A Zn atom occupying a Li lattice site (Zn<sub>Li</sub>) in ferroelectric LiNbO<sub>3</sub> (R3c, #161) was studied in r2SCAN meta-GGA, where its Bader charge of the Zn atom (defect charge +1) equals 1.39 e.